Calculations on Sr2Pd (space group No. 140) with HISS yield a computed energy gap of 0.00 eV.
Calculations on Hf2Fe2IrRhAl2 (space group No. 115) with HSE12 yield a computed energy gap of 1.51 eV.
With HSE12s, we obtain for Sc5SnTe5(100) (space group No. 12) (6.1 Å thin film) a computed energy gap of 0.00 eV.
With DFT-PBEsol, we obtain for HfTi3In2Al2 (space group No. 107) a computed energy gap of 0.00 eV.
Calculations on TiRuPtAl(110) (space group No. 99) (11.1 Å thin film) with DFT (LDA) yield a computed energy gap of 0.00 eV.
With r2SCAN+SOC, we obtain for Pt2GaSi(001) (space group No. 11) (18.7 Å thin film) a computed energy gap of 0.00 eV.
Calculations on the (11-20) surface of Mo3Ru2Ni (space group P-6m2) (4.1 Å film) with HISS yield a computed energy gap of 0.00 eV.
Calculations on ZnInAsTe(11-20) (space group No. 160) (10.7 Å thin film) with optB86b-vdW yield a computed energy gap of 0.73 eV.
With HSE12s+SOC, we obtain for Hf2Zr2N3(110) (space group No. 12) (9.2 Å thin film) a computed energy gap of 0.00 eV.
Calculations on a slab cut parallel to the (110) plane of ScIrGa2 (approximately 8 Å thick, indexed in the ordered unit cell, with Mg on the outermost Sc sites) with DFT-r2SCAN yield a computed energy gap of 0.00 eV.
With DFT-HSE06, we obtain for PbSnS2 (space group No. 164) a computed energy gap of 0.17 eV. In experiments on PbSnS2 (Pnma), the optical gap is 1.05 eV.
Calculations on La4FeCo3Sn4N4 (space group No. 121) with DFT-HSE06 (remark: doubtful) yield a computed energy gap of 0.00 eV.
With DFT-r2SCAN, we obtain for K3Ag2AuAs2 (space group C2/m) a computed energy gap of 1.17 eV.
Calculations on Ag5Zn2Ga4(110) (space group No. 12) (9.0 Å thin film) with DFT (LDA) yield a computed energy gap of 0.00 eV.
Calculations on CuBiSF2(110) (space group No. 63) (7.3 Å thin film) with DFT-HSE06 yield a computed energy gap of 3.56 eV.
With DFT-r2SCAN, we obtain for NaSc2NbN4 (space group No. 42) a computed energy gap of 1.33 eV.
Calculations on Zr8Au (space group No. 139) with HSEsol yield a computed energy gap of 0.00 eV.
Calculations on ZrTiGe (space group No. 139) with SG4 yield a computed energy gap of 0.00 eV.
Calculations on MgRh2(10-10) (space group No. 194) (13.2 Å thin film) with DFT-HSE06 yield a computed energy gap of 0.00 eV.
With DFT-HSE06, we obtain for HfNbMnCo(110) (space group No. 216) (4.3 Å thin film) a computed energy gap of 0.00 eV.
Calculations on a slab cut parallel to the (010) plane of Pt5Ni (thickness of about 12 Å, with substitution of the outermost Pt by Ir) with optB86b-vdW yield a computed energy gap of 0.00 eV.
With AM05, we obtain for Ga5AsNSb3 (space group No. 8) a computed energy gap of 0.00 eV.
With DFT (LDA), we obtain for LaInSe2 (space group No. 166) a computed energy gap of 1.15 eV.
With HISS, we obtain for the (11-20) surface of HfV3In2C2 (space group P3m1) (7.6 Å film) a computed energy gap of 0.00 eV.